Computed values

At the r2SCAN+rVV10 level, Fᵢ in Ba₂P₃Zn₂ (C2/m, No. 12) shows a volume that one added F atom takes up of 30.3 Å³ and a change of the cell's net moment with one F atom added of 0.00 μB.

At the r2SCAN level, the (100) surface of BaCu3Al2 (Cmmm) (remark: perhaps lowered by a distortion) shows a surface energy of 0.73 J/m2.

According to r2SCAN, Ge₄Na₁₅ (I4̄3d, No. 220) (remark: the magnetic order is undecided) has a largest atomic moment of 0.11 μB, a magnetisation of 0.02 T, a size of the spin polarisation at Fermi level of 53 % and a lead of parallel spins over the best other order of 2 meV per magnetic atom.

According to the study of doping limits (r2SCAN+rVV10, against HSE06's band edges), Ag₂MgSe₄Si (Pc, No. 7) has a p-type doping limit above the valence-band top of 0.40 eV and a n-type doping limit below the conduction-band bottom of 1.00 eV.